First-principles data

PBEsol gives a (11-20) film of InGaN2 (about 8 Å thick (on the ordered crystal's own axes)) an EA of 4.70 eV.

r2SCAN gives the (100) surface of Al2NP (P-4m2) (5.3 Å film) a surface energy of 1.33 J m⁻².

r2SCAN predicts that neutral As on the N site (site 3 of 4) in trigonal Ga5AlN4As2 (P3m1) (36-atom cell, from the pure elements) has a formation energy E_f of 1.21 eV.

r2SCAN gives tetragonal NaLiPtH4 (I-4m2) an electron band mass of 0.55 m_0.

HSE06@PBE gives the (11-20) surface plane of CuPt-ordered InGaP2 (10.0 Å film) an ionization potential (IP) of 5.63 eV.

PBEsol gives the (110) surface plane of orthorhombic TiTaGe2Si2 (F222) (4.2 Å film) an average nearest-neighbor distance of 2.555 Å, a film thickness measured between the outermost atomic centers of 3.044 Å and a minimum nearest-neighbour distance of 2.505 Å.

PBEsol predicts that Sb on the Pb site in tetragonal PbGe3 (P-4m2) (1 in 8) has a substitution energy E_sub of -0.17 eV.

PBEsol predicts that the (10-10) surface plane of C14 ZrOs2 (9.0 Å film) has a WF of 4.06 eV.

PBEsol predicts that trigonal Zn2SSe (P3m1) has a lattice parameter a of 3.882 Å and a c-axis lattice parameter of 19.08 Å.

PBE predicts that a neutral N vacancy in Ti2CN (R-3m) (28-atom cell) has a density of electronic states g(E) within roughly 0.4 eV on either side of the Fermi level of 0.294 states/eV per atom.

vdW-DF2 predicts that a (001) slab of titanium(IV) carbide (TiC) (about 11 Å thick, with V for the outermost Ti) has a density of electronic states g(E) within roughly 0.2 eV on either side of the Fermi level of 0.317 states/eV per atom.

PET-OMAD-S (machine-learned potential) predicts that monoclinic Sn3CSi8 (Cm) has a bulk modulus B_0 of 82 GPa.

PET-MAD-S 1.6 (machine-learned potential) gives the (100) surface plane of orthorhombic ZrTiSi2 (Pmn21) (7.4 Å film) a surface energy of 1.98 J m⁻².

PBEsol gives the (111) surface of fluorite-type CoSi2 (Fm-3m) (12.4 Å film) a calculated electronic band gap of 0.00 eV.

PBE gives neutral Mo on the Si site in orthorhombic moly disilicide (MoSi2) (Fmmm) (under +0.75% of biaxial strain in the (110) plane, 27-atom cell) an average outward breathing displacement of the defect's nearest neighbours of 0.020 Å and a maximum change in position of a host atom of 0.034 Å.

PBE predicts that Ag substituting for Si (site 2 of 4) in SiO2 (P1) (1 in 8) has an average distance from the impurity site to the 4 nearest atoms of 1.979 Å and a change in cell volume per atom of -2.061 %.

RPBE predicts that L10 PdNi (P4/mmm) has an average volume per atom of 13.6 Å³/atom.

PBEsol+D3 gives the (010) surface of Bi3SbSeTe5 (Cm) (8.6 Å film) an EA of 4.31 eV.

PBEsol gives the (11-20) surface plane of rhombohedral Al2CS (R-3m) (9.6 Å film) (remark: doubtful: the gap is so narrow that the bands may be crossed or inverted) a calculated electronic band gap of 0.11 eV.

PBE predicts that P substituting for S in Hf2S (P63/mmc) (1 in 8) has a substitution energy E_sub of 0.45 eV.

PBEsol gives the (110) surface plane of rock-salt strontium monosulfide (16.9 Å film) an EA of 2.21 eV.

r2SCAN gives a neutral Si-site vacancy (site 2 of 4) in orthorhombic ZrTiSi4 (Amm2) (30-atom cell) a density of electronic states g(E) within roughly 0.4 eV on either side of the Fermi level of 0.275 states/eV per atom.

PET-OMat-S (machine-learned potential) gives monoclinic FeCo2Pd2 (C2/m) a formation energy per atom of 0.02 eV per atom.

PBEsol gives chalcopyrite CuGaTe2 (I-42d) a formation energy per atom of -0.25 eV per atom. Experiment gives CuGaTe2 (I-42d) a formation enthalpy of -168.2 kJ/mol, or -0.4358 eV/atom.